## the second intermediate in the aqueous cleavage of the Ti-O bond of Ti(OH)F2-OTi(OH)3 (a cluster model of TiO2) by HF2⁻, 3 further explicit waters, etchant at 1 mol/L, a path on which the metal first binds the new group; at this point: with the bond whole and a new group other than water on the metal
ωB97M-V/SMD//B3LYP-D4 results
Ti–O(leaving group) Wiberg bond index: 1.27
IAO partial charge of the central Ti: 1.56 e
IAO charge on the leaving O: -0.71 e